Computed values

Formula; Case; Functional; Remark; Result
bare Cu(111); "HfCl4 adsorbed on a full inhibitor layer of acetic acid (bound by AcOH → C2H3O2* + ½ H2; 6.7 per nm²), 1.48 nm² cell"; r2SCAN+rVV10; the inhibitors move aside, over an unknown barrier; "shortest distance from the molecule's Hf to an inhibitor's O 2.02 Å; height of the precursor's Hf above the undisturbed layer's top heavy atom 2.2 Å; net Bader charge of the adsorbed molecule -0.16 e"
isolated Sn atom on a suspended pristine 1H-WS₂ monolayer; -; HSE06+rVV10 on r2SCAN+rVV10 geometries; "not checked against measurements; assumes that the spin changes freely"; barrier to pass through the sheet from where it lands 6.88 eV